Calculated properties

ωB97X-D3(BJ) gives the formation of CH3Si(CH3)2SiCl3 from SiCl(CH3)3 and SiCl2 via gas-phase insertion an entropy of reaction at 298 K and 1 bar of -170.8 J/(mol K) and a ΔZPVE from reactants to products of 5.6 kJ mol⁻¹. RPBE-D3//r2SCAN+rVV10 gives (benzene)(1,3-cyclohexadiene)ruthenium adsorbed on bare Cu2O(111) (molecular adsorption, coverage 0.81 nm⁻²) (remark: not checked against measurements; partly dissociated, with a bond stretched by over 18%) an electronic adsorption energy ΔE_ads, exothermic negative of -1.98 eV. r2SCAN meta-GGA predicts that wurtzite GaN with Fe on 25% of the cation sites (stress-free, one quasi-random Ga36Fe12N48 cell) (remark: not checked against measurements; an electronic state is unsure) has a lattice constant a of 3.201 Å and a lattice parameter c of 5.194 Å. GGA-PBEsol gives wurtzite ZnO with 8.33% Na and 8.33% Y on the cation sublattice (unstressed single-domain crystal, disorder represented by a single Zn40Na4Y4O48 quasirandom cell) (remark: the same calculation in r2SCAN+rVV10 missed its lab check) a piezoelectric coefficient d33 of 22.0 pm/V, a piezoelectric coefficient d31 of -10.0 pm/V, a piezoelectric coefficient d15 of -15.4 pm/V and an effective piezoelectric coefficient d33,f of a clamped film along c of 9.69 pm/V. PBE0-D3(BJ) predicts that the gas-phase reaction CoCp2 + NH3 → CoCp(NH2) + CpH (remark: not checked against measurements; a ground state's spin is unsure; the products need a change of spin; the barrier from the reactants' complex may be much higher) has a ΔH‡ (298 K), one step, relative to separated reactants of 125.0 kJ mol⁻¹ and an activation entropy at 298 K and 1 bar for a single step, relative to separated reactants of -145 J/(mol K). r2SCAN meta-GGA predicts that N on O's site in monoclinic ZrO2 (space group P21/c) (in its lowest form at each charge) (remark: the supercell may bias an open shell's anisotropy; not checked against measurements) has a lowest principal value of the defect elastic dipole, q = +4, Fermi energy at the valence-band maximum (expansion positive) of 2.7 eV, a middle eigenvalue of the elastic dipole tensor, charge state +4, E_F at the valence band maximum (positive for lattice expansion) of 11.2 eV and a P_1 in the +4 charge state for E_F = E_v (elastic dipole principal values ordered P_1 ≥ P_2 ≥ P_3, positive for dilatation of the crystal) of 17.1 eV. r2SCAN meta-GGA gives the 12 O atoms (those within 4 Å of the defect) at interstitial H (charge -1; as H on metal; nearest metals Zn at 1.7 Å, In at 1.9 Å, Zn at 3.2 Å, Ga at 3.3 Å and Ga at 3.3 Å) in amorphous In-Ga-Zn-O (In:Ga:Zn = 1:1:2) (remark: not checked against measurements; a learned potential made the glass; usually not the lowest form at this charge; without the cell's charged background, about 0.2 eV higher per unit of positive charge) a mean O 1s ΔBE (initial state, same atoms, defective minus defect-free) of -0.09 eV. rev-vdW-DF2 on r2SCAN+rVV10 geometries gives the reaction Si-O + NH3 → Si-NH2 + H-O of one molecule with one Si-O bond in p-OSG (SiCOH) with 2 CH3 per 3 Si (cell composition Si27C18O45H54) (scission of one 1.64 Å bond chosen for its low-lying transition state, with 3 O and 1 C around the attacked silicon and 2 Si subtending 131° at the leaving oxygen) (remark: the same calculation in r2SCAN+rVV10 missed its lab check on reaction energies; the glass is a bond-switching model) an energy of the product minus that of the free molecule plus the empty glass of 0.35 eV. r2SCAN+rVV10 predicts that a free-standing (211) film of 5 cation layers cut from antipolar orthorhombic (Pbca) HfO2 (indexed on a 10.0 × 5.2 × 5.0 Å cell, with 4 H2O taken up on each face per 89 Å² cell) (remark: not checked against measurements; sensitive to the arrangement of H; the k-mesh can miss a band edge) has an ionization energy (IE) on the side with the higher vacuum energy of 6.63 eV, an IE (lower-E_vac face) of 6.42 eV, an EA (higher-vacuum-level surface) of 1.86 eV, an EA (lower-vacuum-level face) of 1.65 eV and a calculated band gap E_g (counting any surface states) of 4.77 eV. DLPNO-CCSD(T)/CBS//B3LYP-D4 plus ωB97M-V/SMD solvation with no outer waters predicts that the aqueous equilibrium [TaO(OH)3(H2O)2] + HNO2 ⇌ [Ta(NO2)(OH)4(H2O)] + H2O (ligand, in any protonation state: nitrite) (remark: not checked against measurements, and ωB97M-V/SMD's mean absolute error on binding constants is 8.1 log units) has a common logarithm of the reaction equilibrium constant at 25 °C of 0.0. PBEsol + dilute-defect thermodynamics with r2SCAN vibrations predicts that antisite Al on the Cu sublattice in Cu3Al (space group #59) (site multiplicity 4, site symmetry m.., a < b) (remark: not checked against measurements) has a lg c_d at thermal equilibrium, 400 °C, stoichiometric material, c_d per lattice site of -3.3, a log10 c_eq (per lattice site) at 400 °C, Al-rich by 0.2 at.% of -2.8 and a log10 c_eq (per lattice site) at 400 °C, Cu-rich by 0.2 at.% of -3.9. r2SCAN (VASP) predicts that Hf on C's site at the intrinsic stacking fault on (111) in C (space group Fd-3m) (charge 0) (remark: not checked against measurements) has a segregation energy at the site closest to the fault plane (negative = bound) of -1.038 eV and a Δγ per 1% of sites (dilute random solution estimate) of -41.3 mJ/m². LC-ωPBE-D3(BJ)/SMD//B3LYP-D4 gives the aqueous cleavage of the Sb-O bond of Sb(OH)2-OSb(OH)2 (a cluster model of the native oxide of a III-V compound of Sb) by H2O2 (keeping its O-O bond) (3 additional explicit H₂O, etchant at 1 mol L⁻¹, associative reaction path) (remark: this method missed its lab check) a Gibbs free energy of association of the separated reactants into the reactant complex at 25 °C of 18.6 kJ mol⁻¹, a Gibbs free energy of the first transition state (Sb-O bond formation and 2 H transfers) relative to the separated reactants at 25 °C of 74.2 kJ mol⁻¹, a relative Gibbs energy of the intermediate adduct (25 °C, separated reactants taken as zero) of 33.5 kJ mol⁻¹ and a ΔG_PC relative to isolated reactants (T = 25 °C) of 27.9 kJ mol⁻¹. CCSD(T)//ωB97X-D3(BJ) gives gaseous GaMe(iPr) (name: isopropyl(methyl)gallium) (remark: not checked against measurements) a vertical IP of 6.76 eV, an adiabatic ionisation energy of 5.82 eV, an EA_v of 0.73 eV, an EA_adiab of 1.13 eV and a negative-ion vertical detachment energy of 1.41 eV. ωB97M-V//ωB97X-D3(BJ) predicts that gaseous TiCpF (name: (cyclopentadienyl)fluorotitanium) (remark: the singlet is spin-contaminated, so the true gap is probably about twice this) has a singlet–triplet electronic energy gap (E_S − E_T) of 0.25 eV. r2SCAN meta-GGA gives ZrO2 (polar orthorhombic, No. 29) doped with Ba and Nb on 3.12% and 6.25% of the cation sites respectively (unstressed, one Zr29Nb2BaO64 special quasi-random structure, single-domain, long axis labelled 1, positive 3 along the polarization relative to the fluorite parent phase) (remark: not checked against measurements) an e33 of -1.73 C/m², an e31 of -2.64 C/m², an e32 of -2.10 C/m², an e15 of -0.30 C/m² and an e24 of 0.88 C/m².